## Ni2Al3 (P-3m1, #164), carbon interstitial defect (C_i), metastable site, C coordinated by 5 Al, Ni host atoms relaxed off their lattice sites, 0.71 Å from nearest ideal Ni site
r2SCAN meta-GGA results
ħω_min of the three C normal modes (frozen host): 31 meV
ħω_2 of C in the frozen host (ω_1 ≤ ω_2 ≤ ω_3): 47 meV
energy of the highest of the three local vibrational modes of C in a frozen host lattice: 66 meV

## CoTi (Pm-3m, #221), C trapped at a vacancy of Co, C adjacent to 2 Co and 4 Ti
r2SCAN meta-GGA results
remark: run without spin, though r2SCAN and PBEsol would make the crystal ferromagnetic
ħω_min of the three C normal modes (frozen host): 75 meV
ħω_2 of C in the frozen host (ω_1 ≤ ω_2 ≤ ω_3): 76 meV
energy of the highest of the three local vibrational modes of C in a frozen host lattice: 87 meV